Simulation summary

PBEsol run on Al4TeS5 in Imm2 finished: mixing enthalpy with respect to I41md Al2S3 and I41md Al2Te3 = -17.53 meV per atom